Simulation summary

Calculations on La2RhPd3Si4 [P-4m2] with r²SCAN yield a B0 of 131 GPa.
Calculations on MoO3 [Pna21] with r²SCAN yield an electric field gradient Vzz at Mo of -9.14 ×10²¹ V/m², a molybdenum electric field gradient (EFG) asymmetry parameter of 0.71, a Mo quadrupolar coupling magnitude of 4.86 MHz and a highest pure quadrupole resonance frequency of molybdenum of 1.35 MHz.
With r²SCAN, we obtain for Ba3GaAlSi2 [Imm2] a bare Drude plasma energy of 2.11 eV, a minimum Drude plasma frequency over polarization directions of 0.66 eV, an energy of the lowest plasmon mode of 10.67 eV, a solar absorptance of an opaque sample of 60 %, a T_vis of a 10 nm film of 34 % and a width of the hyperbolic region of 0.28 eV.
With r2SCAN+rVV10, we obtain for MnN2Se2 [C2/m] a magnetic moment at the Mn site of 3.22 μ_B and a magnetic moment at the Se site of -0.14 μ_B.
With r2SCAN+rVV10, we obtain for Sc5ZrSb6 [C2/m] a L* of 72, an a* of 1, a b* (CIELAB color) of 0.00 and a C*ab of 1.
Calculations on In3MoO7 [P21] with r2SCAN+U yield a me* of 0.33 m0.
With r²SCAN, we obtain for Mg16TaAl12 [I-43m] a plasma frequency of 3.23 eV, an RMS Fermi velocity of 3.96 ×10⁵ m/s and a figure of merit ρ0λ of 21.5 ×10⁻¹⁶ Ω m².
With r²SCAN, we obtain for BaSbO2Cl [Cmcm] an elastic constant C11 of 97.9 GPa, an elastic constant C12 of 29.4 GPa, an elastic constant C13 of 25.8 GPa, an elastic constant C22 of 48.5 GPa, an elastic constant C23 of 29.6 GPa and an elastic constant C33 of 160 GPa.